Calculated properties

DFT (PBEsol) predicts that the band of the Si-O stretch of OH bonded to Si (the lower in wavenumber of 2 such; one mode per cell) at the reacting site after the step O-H* + O-Hf(OH)3* → (O)2Hf(OH)2* + H2O (earlier: HfCl4 binds at O-H and loses Cl as HCl, then H2O replaces the grafted group's Cl with OH, releasing HCl (three times)) on amorphous SiO2 surface model (OH coverage = 4.1 nm⁻²) (in-plane cell area of 1.5 nm²) (remark: not checked against measurements; one small patch, and a learned potential made the glass; the product may have lower forms; rough, from few k-points) has an infrared intensity (per cell, summed over both in-plane directions) of 140 km/mol.